DFT results

C$_{14}$H$_{24}$Si$_{2}$ (C2/m), at 2 GPa | r2SCAN+rVV10 (remark: doubtful) | conduction-band effective mass: 1.72 mₑ
AlB$_{5}$N$_{4}$P$_{2}$ (R3), -0.5% biaxial strain in the (0001) plane | GFN1-xTB (tight binding) | conduction-band effective mass: 0.70 mₑ
Be$_{3}$S$_{5}$Se$_{2}$Zn$_{4}$ (R3m), +4.5% shear strain between [1-100] and [0001] | DFT (PBEsol) | conduction-band effective mass: 0.23 mₑ
Li2HgGeS2Se2 (Fmm2), biaxially strained by -1% in the (001) plane | DFT-LDA | conduction-band effective mass: 0.17 mₑ
Pb$_{2}$SSnSrTe$_{3}$ (Pm), +1% uniaxial strain along [100] | HLE17 | conduction-band effective mass: 0.37 mₑ
Cd$_{3}$SSe$_{5}$Zn$_{3}$ (P3m1) | WC | conduction-band effective mass: 0.07 mₑ
Al$_{2}$MgSe$_{4}$ (Ima2), C2 order | WC | conduction-band effective mass: 0.19 mₑ
Al$_{2}$Ga$_{2}$S$_{5}$Se (C2), +1.5% biaxial strain in the (001) plane | HSE06 hybrid DFT (remark: doubtful) | conduction-band effective mass: 0.14 mₑ
B$_{4}$Ga$_{3}$InSe$_{8}$ (P3m1) | r2SCAN+D3(BJ) | conduction-band effective mass: 0.45 mₑ
As$_{2}$BiCa$_{4}$Mg$_{2}$Sb (Cm), -0.5% uniaxial strain along [001] | DFT (PBEsol) | conduction-band effective mass: 0.29 mₑ
Pb$_{6}$S$_{2}$SeTe$_{3}$ (C2/m) | DFT (PBEsol) (remark: doubtful) | conduction-band effective mass: 0.12 mₑ
C$_{8}$H$_{2}$Cl$_{4}$O$_{4}$ (C2/m) | vdW-DF2 (remark: doubtful) | conduction-band effective mass: 2.39 mₑ